{"formula": "BaP2F12", "sg": "No. 115", "case": "holes", "xc": "HSE06 + SOC", "remark": "The holes are so heavy that they may hop rather than move in bands, which the calculation assumes", "Seebeck coefficient at 900 K (doping 1e+18 per cm³) [μV/K]": 878, "Seebeck coefficient at 900 K (doping 1e+19 per cm³) [μV/K]": 679, "Seebeck coefficient at 900 K (doping 1e+20 per cm³) [μV/K]": 481, "Seebeck coefficient at 900 K (doping 1e+21 per cm³) [μV/K]": 281}
{"formula": "Nb2SrKO6F", "sg": "No. 71", "case": "holes", "xc": "HSE06 + SOC", "Seebeck coefficient at 900 K (doping 1e+18 per cm³) [μV/K]": 714, "Seebeck coefficient at 900 K (doping 1e+19 per cm³) [μV/K]": 515, "Seebeck coefficient at 900 K (doping 1e+20 per cm³) [μV/K]": 318, "Seebeck coefficient at 900 K (doping 1e+21 per cm³) [μV/K]": 129}
{"formula": "AgSbS", "sg": "Pnma", "case": "electrons", "xc": "HSE06 + SOC", "Seebeck coefficient at 900 K (doping 1e+18 per cm³) [μV/K]": -288, "Seebeck coefficient at 900 K (doping 1e+19 per cm³) [μV/K]": -419, "Seebeck coefficient at 900 K (doping 1e+20 per cm³) [μV/K]": -237, "Seebeck coefficient at 900 K (doping 1e+21 per cm³) [μV/K]": -67}
{"formula": "WYN3", "sg": "No. 15", "case": "holes", "xc": "HSE06 + SOC", "Seebeck coefficient at 900 K (doping 1e+18 per cm³) [μV/K]": 720, "Seebeck coefficient at 900 K (doping 1e+19 per cm³) [μV/K]": 522, "Seebeck coefficient at 900 K (doping 1e+20 per cm³) [μV/K]": 328, "Seebeck coefficient at 900 K (doping 1e+21 per cm³) [μV/K]": 166}